* Cr$_{2}$Rh$_{3}$ in I4/mmm, (0 0 1) surface, t$_{film}$ = 9.1 Å: PET-OMat-S (machine-learned potential) surface energy 2.10 J/m²
* Mg4IrZn in I4/mcm: TM density of states within about 0.4 eV of the Fermi level 0.408 states/eV per atom
* ordered ZnP$_{0.5}$As$_{1.5}$ in Cmc2$_{1}$: r2SCAN computed band gap 0.47 eV
* IrPTe in Pca2$_{1}$: PBEsol hole mass (harmonic mean over directions) 0.419 m_e, shear modulus (Hill average) 106.7 GPa, Young's modulus (Hill average) 265.2 GPa, Poisson's ratio (Hill average) 0.242, longitudinal speed of sound in a polycrystal 5.440 km/s